At the MACE-MPA-0 (machine-learned potential) level, AgCuNb (P63/mmc) shows a cell volume per atom of 16 A^3/atom.
At the SCAN0 level, AgF6KTi (P312) shows a theoretical Eg (direct) of 5.604 eV.
According to r²SCANh, As3Nb3PSb2Ta3 (C2) (-2.25% biaxial strain in the (001) plane) has a strain-induced change in total energy of 24.20 meV per atom and a direction-averaged in-plane stress σip (positive for tension) of -9.890 GPa.
At the r2SCAN meta-GGA level, half-Heusler FeTeTi shows a bulk elastic modulus of 158 GPa.
According to TASK, δ-NTi has a DOS within ~0.4 eV of EF of 0.396 states/eV per atom.
At the PET-MAD-S 1.6 (machine-learned potential) level, N6Ta5Ti (Imm2) shows a bulk elastic modulus of 275 GPa.
According to SOGGA, O8PSr3V (R3m) (at 10 GPa) has a theoretical band gap of 4.0 eV.
At the rVV10 level, C5MoW4 (P-6m2) (remark: doubtful: it includes the strain energy of another functional's geometry) shows a ΔEf of -0.1 eV/atom.
According to PBEsol+DMFT, AuCMo2 (R-3m) has a largest paramagnetic-state d-shell local moment at long times of 0.091 Bohr magnetons, a largest instantaneous d-electron local moment of 1.760 Bohr magnetons and a quasiparticle mass renormalization of 1.105.
According to DFT (PBEsol), Re4S4Se3Te (R3m) has a ΔEf of -0.5 eV/atom.
According to PET-OMat-S (machine-learned potential), Ca2InSn (P4/mmm) has a frequency of the lowest Γ-point optical mode (negative values denote imaginary frequencies) of 47.03 cm⁻¹.
At the DFT-LDA level, CaF2-type CoSi2 (remark: without LO-TO splitting) shows a highest phonon wavenumber at q = 0 (without LO–TO splitting) of 348 cm⁻¹.